Simulation summary

formula & symmetry & method & total magnetic moment per atom [μB/atom] \\
\hline
FeNiP$_{6}$ & No. 201 & DFT (r2SCAN) & 0.0 \\
AgIn$_{2}$AsSe$_{2}$ & No. 119 & r2SCAN+rVV10 & 0.0 \\
CaHf$_{3}$N$_{4}$ & No. 65 & DFT (r2SCAN) & 0.0 \\
InSbS & No. 156 & r2SCAN+rVV10 & 0.0 \\